First-principles data

At the HSE06 on r2SCAN+rVV10 geometries level, Pca2₁ Hf$_{0.5}$Zr$_{0.5}$O$_{2}$ with 6.25% Er on cation sites, compensated by vacancies on 1.56% of O sites (σ = 0, Hf$_{15}$Zr$_{15}$Er$_{2}$O$_{63}$ SQS (one configuration), homogeneous P reversal through Pbcm, O anions traversing the metal planes) (remark: not checked against measurements) shows a ferroelectric switching barrier of 177.5 meV per formula unit.
According to r2SCAN meta-GGA, substitutional tantalum on the beryllium site (TaBe) in wurtzite beryllium oxide (P6$_{3}$mc, hexagonal) has a nearest-neighbour Ta–O distance, charge state +3 of 1.85 Å, a Ta off-site displacement, q = +3 of 0.20 Å, a nearest-neighbour Ta–O distance, charge state +2 of 1.86 Å, a Ta off-site displacement, q = +2 of 0.27 Å, a nearest-neighbour Ta–O distance, charge state +1 of 1.96 Å and a Ta off-site displacement, q = +1 of 0.23 Å.
At the PBEsol at r2SCAN's lattice level, a fluorine–nitrogen defect pair ($\mathrm{F_{i}}$–$\mathrm{N_{O}}$) in quartz (silica) (P3$_{2}$21, trigonal) (C1 geometry, q = -1) shows an average N–Si bond length over 2 bonds to the defect N of 1.715 Å and a bond length r(F–Si) in the defect centre of 1.753 Å.
At the r2SCAN+rVV10//rev-vdW-DF2 level, the reaction SiH* → H* + Si* on Si-terminated C49-TiSi2(021) (axes a < c < b) (remark: the same calculation in rev-vdW-DF2 missed its lab check) shows a barrier height from the adsorbed reactant to the transition state of 0.46 eV.
At the DFT (PBEsol) level, substitutional germanium on the tantalum site (GeTa) in cubic tantalum carbide (remark: not checked against measurements) shows a one third of the trace of the isotropic elastic dipole tensor, Tr(P)/3 (positive if the defect expands the lattice) of 0.6 eV.
At the HSE06 hybrid DFT level, interstitial Au in 3C-SiC (F-43m) (with the pure elements as reservoirs) (remark: a lower state may be missing; not checked against measurements) shows a midgap formation energy of 9.29 eV, a thermodynamically stable charge state at E$_{F}$ = E$_{VBM}$ + E$_{g}$/2 of 1 e and a defect formation energy ΔH$_{D}$,q (q = +1, E$_{F}$ = E$_{V}$) of 8.18 eV.
At the r2SCAN+rVV10 level, one Ar atom in hydrogenated amorphous silicon nitride (SiN:H) with 20% H (modelled as Si44N62H26) (at one cell's lowest site, centred 2.19 Å from the nearest atom of the undisturbed glass, closest contact Ar to H 2.46 Å) (remark: not checked against measurements; the glass is a bond-switching model) shows a binding energy of the dissolved species in the host (free gas as zero, negative if bound) of 0.22 eV and a solution-energy zero-point correction ΔE$_{ZPE}$ of 0.02 eV.
At the r2SCAN meta-GGA level, an O atom (bonded to 3 Ga; 2.51 Å from the defect) at interstitial H (charge -1; as a hydroxyl; nearest metals Zn at 2.4 Å, Ga at 2.4 Å, Ga at 2.9 Å, Ga at 3.1 Å and Ga at 3.6 Å) in amorphous Ga-Zn-O with Ga:Zn = 5:1 (remark: such values missed their lab check; a learned potential made the glass; metals trap two of the electrons, and in HSE06 such forms are almost never as stable as charge +1; includes a lasting rearrangement of the glass) shows a C_Q (e²qQ/h) of ¹⁷O of 5.39 MHz and a η (EFG) of 0.24.
At the HSE06 hybrid DFT level, interstitial silver ($\mathrm{Ag_{i}}$) in MgO (magnesium oxide) (remark: a lower state may be missing; less sure for a partly filled d or f shell; the host's gap may be too narrow; this method missed its lab check) shows a (2+/+) CTL above the VBM of 0.85 eV, a (2+/+) CTL below the CBM of 5.68 eV, a (+/0) CTL above the VBM of 5.65 eV, a donor ionization energy (+/0) of 0.89 eV, an acceptor ionization energy (0/-) of 6.29 eV and a (0/-) CTL below the CBM of 0.25 eV.
At the r2SCAN meta-GGA level, a Zn atom (bonded to 4 O; 3.67 Å from the defect) at interstitial H (charge -1; as a hydroxyl; nearest metals Zn at 2.3 Å, Zn at 2.4 Å, Ga at 2.6 Å, Ga at 2.6 Å and Ga at 2.9 Å) in amorphous Ga-Zn-O with Ga:Zn = 1:2 (remark: such values missed their lab check; a learned potential made the glass; metals trap two of the electrons, and in HSE06 such forms are almost never as stable as charge +1; the sign means little, as η is near 1) shows a ⁶⁷Zn NMR quadrupolar coupling parameter C_Q of 8.3 MHz and a η (EFG) of 0.96.
At the RPBE + Boltzmann transport with electron-phonon scattering level, D022 titanium trialuminide (remark: the same calculation in r2SCAN missed its lab check) shows an electrical resistivity due to phonon scattering at 295 K, current along a of 10.5 μΩ-cm, an electrical resistivity due to phonon scattering at 295 K, current along c of 11.3 μΩ-cm, a phonon-limited resistivity 3/Tr(σ) at 295 K of 10.8 μΩ-cm and a phonon-limited electron mean free path at 295 K, calculated as ρλ divided by the phonon-limited resistivity of 13.6 nm.
According to binary-encounter-Bethe (BEB) theory on Hartree-Fock orbitals with an ωB97M-V threshold, gaseous GaMe2(dmae) (name: (2-dimethylaminoethoxo)dimethylgallium) (remark: not checked against measurements) has a total ionization cross section at an incident electron energy of 70 eV of 22.2 Å², a total ionization cross section at an incident electron energy of 100 eV of 22.0 Å², a total ionization cross section at an incident electron energy of 200 eV of 17.9 Å², a total ionization cross section at an incident electron energy of 500 eV of 10.8 Å² and a total ionization cross section at an incident electron energy of 1000 eV of 6.68 Å².
At the HSE06 on r2SCAN geometries level, an In atom (bonded to 5 O at 2.08 to 2.29 Å) in a-InGaZnO (In:Ga:Zn = 3:1:2) (non-defective cell, melt-quench realization 1) (remark: such values missed their lab check, which had only other elements; a learned potential made the glass) shows a ¹¹⁵In C_Q of 261 MHz.
At the r2SCAN+rVV10 level, BCl3 adsorbed on Si(100)-(2×1), with one NH2 and one H on each dimer, and every NH2 on the same side of the row (coverage 0.85 per nm², intact) (remark: not checked against measurements) shows an adsorption energy (negative if bound) of -1.49 eV.
At the r2SCAN-D4//ωB97X-D3(BJ) level, F⁻ formation from gaseous C$_{3}$F$_{6}$ by electron-induced ion-pair dissociation, leaving CF$_{2}$CFCF$_{2}$⁺ (parent molecule: hexafluoropropene) (remark: not checked against measurements) shows a 0 K thermochemical limit for the reaction of 9.30 eV.
At the r2SCAN ΔSCF on r2SCAN+rVV10 geometries level, a C atom (bonded to 3 H and C) of intact adsorbed BuOH on Mo(110) (clean surface) (at a coverage of 0.89/nm²) (remark: not checked against measurements; the hole is probably overscreened in this small cell) shows a core-level C 1s binding-energy shift (relative to C bonded to 3 H and C in gaseous BuOH, after adding the adsorbate-free surface's work function) of -0.92 eV and a final-state (screening) part of the C 1s shift (relative to C bonded to 3 H and C in gaseous BuOH, after adding the adsorbate-free surface's work function) of -2.08 eV.
At the CCSD(T)//ωB97X-D3(BJ) level, cleavage of the SiF$_{3}$–NH$_{2}$ bond in gas-phase SiF$_{3}$(NH$_{2}$) (remark: not checked against measurements) shows a bond dissociation energy D_0 of 5.12 eV.
At the detailed balance with unit sticking on r2SCAN+rVV10//rev-vdW-DF2 level, CH$_{4}$ adsorption on Ru/Si-terminated CsCl-type RuSi(110) (remark: the same calculation in rev-vdW-DF2 missed its lab check on binding energies) shows a log10 of the desorption rate constant in s⁻¹ at 200 °C of 11.2, a log10 of the desorption rate constant in s⁻¹ at 300 °C of 11.3 and a log10 of the desorption rate constant in s⁻¹ at 400 °C of 11.3.
At the PBE0-D3(BJ)//ωB97X-D3(BJ) level, the gas-phase dissociative ionization e⁻ + MoCl(NCMe)2 → Mo(NCMe)2 + Cl⁺ + 2 e⁻ (NCMe: acetonitrile) (remark: not checked against measurements) shows a 0 K thermochemical limit for the reaction of 17.57 eV.
At the r2SCAN+rVV10//rev-vdW-DF2 level, HI/Cu(111) (remark: the same calculation in rev-vdW-DF2 missed its lab check on binding energies) shows a ΔG$_{ads}$ (harmonic approximation, 200 °C, 10 Pa) of 0.53 eV, a ΔG$_{ads}$ (harmonic approximation, 300 °C, 10 Pa) of 0.73 eV and a ΔG$_{ads}$ (harmonic approximation, 400 °C, 10 Pa) of 0.93 eV.
According to rev-vdW-DF2, P in place of one Ru atom 3.0 Å below the Ru(10-10) surface has a height h of P above the top atoms of the bare surface of -3.15 Å, a shift of P from its lattice site of 0.15 Å, a r(P–nearest Ru) of 2.58 Å, a q$_{Bader}$(P) of -0.22 e and a largest atomic displacement in the host lattice of 0.05 Å.
According to HSE06 hybrid DFT, substitutional niobium on the gallium site (NbGa) in ZnInGaO$_{4}$ (indium gallium zinc oxide) (R3m, rhombohedral) (μ$_{i}$ = μ$_{i}$(pure element) for every species) (remark: a hybrid suits this metal reservoir poorly; not checked against measurements) has a midgap formation energy of -3.25 eV, a thermodynamically stable charge state at E$_{F}$ = E$_{VBM}$ + E$_{g}$/2 of 2 e and a defect formation energy ΔH$_{D}$,q (q = +2, E$_{F}$ = E$_{V}$) of -6.29 eV.
At the PBE0-D3(BJ) level, gaseous HfCl (remark: spin-orbit coupling is treated only roughly) shows a Hf-Cl bond length (central atom to ligand) of 2.286 Å, an IAO charge on the central Hf of 0.31 e and a net Bader charge on the Hf center of 0.64 e.
According to a mean-field microkinetic model on rev-vdW-DF2 (worse than guessing on published processes), thermal ALD of RhAl on Al/Rh-terminated RhAl(110) from RhH(PF3)4, then Al(CH3)3, then H2 (doses: 10 Pa for 2 s then 100 Pa for 10 s then 100 Pa for 10 s, with 5 s purges) (remark: this model missed its lab check; growth from the precursor alone may be false; no growth of RhAl, with solid C favoured; that may be false, as this functional puts deposition too far uphill; not yet steady) has a net Al loading per cycle at T = 200 °C of 0.24 atoms/nm² and a net Rh loading per cycle at T = 200 °C of 0.00 atoms/nm².
According to r2SCAN meta-GGA, an O atom (bonded to 4 In; to 3 In and 1 Zn without the defect; 2.59 Å from the defect) at an O vacancy holding two H (charge 0; as two H on metals; the missing O was bonded to 3 In and 1 Zn; nearest metals In at 2.0 Å, In at 2.5 Å, Zn at 2.5 Å, In at 2.7 Å and In at 2.8 Å) in a-InGaZnO (In:Ga:Zn = 5:1:3) (remark: not checked against measurements; a learned potential made the glass; includes a lasting rearrangement of the glass; with the core hole its sign may differ) has an initial-state O 1s core-level binding energy shift relative to the O average in the defect-free film of 0.03 eV and a change in the atom's initial-state O 1s binding energy on introducing the defect of -0.16 eV.
At the r2SCAN-D4//ωB97X-D3(BJ) level, the process GeF$_{2}$Br$_{2}$(g) + e⁻ → GeF$_{2}$Br(g) + Br⁺(g) + 2e⁻ (remark: not checked against measurements) shows a 0 K thermochemical limit for the reaction of 15.05 eV.
According to transition-state theory on HSE06-D3(BJ)//r2SCAN+rVV10, the reaction O-H* + SiMe3(NMe2) → O-SiMe3* + HNMe2 (SiMe3(NMe2) = (dimethylamino)trimethylsilane) on a-WO$_{3}$ with 4.1 OH/nm² (W native oxide model) (1.46 nm² supercell, gas pressure 10 Pa) (remark: r2SCAN+rVV10 missed its lab check on sticking probabilities; a higher saddle may lie on the way; a lower path may exist; no saddle was found; one patch of a glass that a learned potential made; with estimated vibrations) has a log10 of the reaction probability per surface collision at 250 °C of 0.0.
At the r2SCAN on r2SCAN+rVV10 geometries level, a C atom (bonded to H and 2 C) of intact adsorbed aniline on clean (0001) surface of β-Si$_{3}$N$_{4}$ (at a coverage of 0.67/nm²) (remark: the surface is metastable, as it has a lower form) shows a net Bader charge of the carbon atom in the ground state of 0.17 e, a Bader charge on C in the core-hole state, including the charge of the hole of -1.20 e and an adsorbate's uptake of Bader electrons in response to core ionisation (overstates the charge transfer) of 0.37.
At the r2SCAN meta-GGA level, OsO2 (P42/mnm) (r2SCAN structure) shows a Fermi velocity averaged over the Fermi surface of 4.05 ×10⁵ m/s.
According to r2SCAN meta-GGA, F on O's site in amorphous In-Ga-Zn oxide (In:Ga:Zn = 4:1:1) (at an O site originally bonded to Ga at 1.82 Å, In at 2.11 Å, In at 2.17 Å) (remark: a learned potential made the glass; not checked against measurements; one site in one model; in a larger cell the conduction band may take its electrons) has a (+/-) CTL below the CBM of -1.62 eV.
At the HSE06 hybrid DFT level, an O atom (bonded to 2 Si at 1.64 Å with an angle of 143°; 5.1 Å into the amorphous SiO2 from the interface) in a stack of interface model of monoclinic ZrO$_{2}$(001) on a-SiO$_{2}$ (remark: one small model of the interface) shows an IAO-derived net atomic charge q(O) in the ground state of -0.91 e.
According to DLPNO-CCSD(T)/CBS//B3LYP-D4 plus ωB97M-V/SMD solvation, the aqueous reaction HCl + Hf(OH)3(OAl(OH)2(H2O)) → Al(OH)3(H2O) + HfCl(OH)3 (undissociated molecules at 1 mol/L in pure water, no explicit solvent) (remark: checked against only a few measurements) has a Gibbs free energy of reaction at 25 °C of -25.2 kJ/mol.